{"formula": "aminated monoclinic HfO2(001), with 3.8 bridging NH2 and 3.8 bridging OH per nm²", "case": "one impact of a neutral 25 eV Ar atom, incident along the normal, aimed at a point 0.1 Å from the highest Hf atom, on a line that passes 1.90 Å from H 1.2 Å above the top and 1.82 Å from N 0.4 Å above the top, slab at 0 K", "xc": "r²SCAN molecular dynamics", "remark": "not checked against measurements; one trajectory, not a mean", "KE of reflected Ar [eV]": 12.45, "final-to-initial energy ratio of scattered Ar [%]": 49.8, "Ar reflection angle (from the surface normal) [degrees]": 39, "scattering angle of reflected Ar relative to the incident direction [degrees]": 141}